Computed values

Task: estimate the rSCAN result for NbPdGa (P63/mmc).
Answer: volume 15.6 Å^3/atom

Q: What does LDA give for Mo$_{3}$Ta$_{2}$HfC$_{6}$ (P4/mmm)?
A: The DOS near E$_{F}$ (about ±0.4 eV) is 0.454 states/eV per atom.

Task: estimate the r2SCAN+SOC result for Ag4InSn (Amm2).
Answer: DOS near E$_{F}$ (about ±0.4 eV) 0.242 states/eV per atom

Q: What does MS1 give for GeIBr$_{2}$ (C2/m) (under 8 GPa)?
A: The theoretical E$_{g}$ is 1.99 eV.

Q: What does r2SCAN give for Ti3VCN (Imm2)?
A: The volume is 12.4 Å^3/atom.

Task: estimate the PBEsol result for AlCuAgIr (F-43m).
Answer: lowest q = 0 optical phonon frequency ν$_{opt}$ (minus sign if imaginary) 132.9 cm-1

Q: What does HSE06 give for Na$_{2}$RbH$_{3}$ (Immm) (-0.75% uniaxial strain parallel to [001])?
A: The a-axis length is 3.890 Å, the unit-cell edge length b is 4.769 Å, the lattice parameter c is 11.90 Å, the theoretical density is 2.022 g/cm^3, the ⟨d$_{NN}$⟩ is 2.411 Å and the min. Na–1NN distance is 2.251 Å.

Task: estimate the revTPSS result for Ni$_{3}$Hf (Pm-3m).
Answer: mean magnitude of the group velocity on the Fermi surface 1.499 10⁵ m/s

Task: estimate the HSE06+D3(BJ) result for Sn$_{3}$S$_{4}$Se$_{2}$ (C2/m).
Answer: lowest q = 0 optical phonon frequency ν$_{opt}$ (minus sign if imaginary) 50.90 cm-1

Task: estimate the PBEsol result for Sn$_{2}$Cd$_{2}$LaBa (P-3m1).
Answer: volume 29.8 Å^3/atom

Q: What does HSE06@PBE give for ordered In$_{0.5}$Ga$_{0.5}$P (P3m1) (under 1.5 GPa)?
A: The theoretical E$_{g}$ is 1.50 eV.
Experiment gives In0.5Ga0.5P (phase not stated) at ambient pressure a band gap of 1.8 eV.

Q: What does MACE-MPA-0 (machine-learned potential) give for SnAg$_{5}$ (C2)?
A: The compression modulus is 64 GPa.

Q: What does PBEsol give for LiZrPdGa (I-4m2) (remark: doubtful)?
A: The static k value is 27.2.

Q: What does r2SCAN give for FrLaO2 (P63/mmc) (remark: doubtful)?
A: The m$_{h}$* (harmonic average over directions) is 1.249 m_e.

Task: estimate the vdW-DF3-opt1 result for AuScCa$_{2}$O$_{6}$ (Fm-3m) (remark: without LO-TO splitting).
Answer: highest phonon wavenumber at q = 0 (without LO–TO splitting) 838 cm-1

Task: estimate the PET-OMat-S+D3(BJ) (machine-learned potential) result for CsRbKSb (F-43m).
Answer: ΔE$_{f}$ -0.41 eV per atom